Calculated properties

* Co(CH2CHCH2)(CO)(ads) → Co(CO)(ads) + CH2CHCH2(ads) on mixed-terminated (Al/Co) CoAl(110): rev-vdW-DF2 (remark: this method missed its lab check; a structure isn't fully relaxed) intrinsic activation energy of the surface step, from the adsorbed reactant 0.85 eV
* CH3C(C)C(C)CH2(ads) → CH2C(C)C(C)CH2(ads) + H(ads) on the Ru(0001) surface: optB88-vdW//rev-vdW-DF2 (remark: the same calculation in rev-vdW-DF2 missed its lab check) intrinsic activation energy of the surface step, from the adsorbed reactant 1.00 eV
* reaction cyclo[CH(Si)CHCHCHCH]* → (Cp)* + Si* on Si-terminated NbSi2(10-12): optB88-vdW//rev-vdW-DF2 (remark: the same calculation in rev-vdW-DF2 missed its lab check; the barrier may be too low, as DFT didn't follow the whole path) intrinsic activation energy of the surface step, from the adsorbed reactant 1.02 eV
* splitting of SiF(CH3)3* into co-products SiF(CH3)2* and CH3* on the (111) face of iridium: rev-vdW-DF2 (remark: this method missed its lab check) intrinsic activation energy of the surface step, from the adsorbed reactant 1.02 eV, transition-state level on the energy profile, with the gas-phase reactant as zero 0.61 eV